compound  symmetry  system  functional  remark  result
Mg2CdZn2Se5  C2  temperature: 300  derived from AMSET without the carriers' screening of phonons (r2SCAN's bands fitted to HSE06's, with spin-orbit coupling), and from the phonons' Boltzmann equation (r2SCAN)  -  dimensionless figure of merit at 900 K, optimised over electron concentration, with the phonon thermal conductivity scaled from 300 K 0.174
orthorhombic Y2Ge  Cmcm, no. 63  spin-orbit: if heavy  r2SCAN  -  minimum over directions of the phonon-limited resistivity ρ at room temperature (r2SCAN, with SOC correction if any) 48.96 μΩ cm; ρ_max/ρ_min over directions (r2SCAN, SOC-corrected where applicable) 1.79; phonon-limited resistivity at 77 K from the Ziman formula (r2SCAN, including any spin-orbit correction) 11.38 μΩ cm; d ln ρ_e-ph/dT at room temperature (r2SCAN, SOC-corrected where applicable) 0.352 % per K; Drude momentum relaxation time of electrons at room temperature in r2SCAN, with any spin-orbit coupling correction included 28.3 fs; r2SCAN plasma frequency 1.66 eV
orthorhombic ordered Mg0.75Zn0.25S  Pmn21, no. 31  wavelength: 355, thickness: 2000, diameter: 50, bias: 3, gap: HSE06, bands: semilocal  a photodiode's simulation (drift-diffusion, with HSE06's gap and AMSET on r2SCAN's bands)  for evenly absorbed light, since the calculation absorbs none  photodiode f_3dB 1.02 GHz; photodiode saturation current density 139.2 A/cm²
InAlTe3  Cc  -  r2SCAN  -  calculated smallest direct band-gap energy E_g,dir 1.47 eV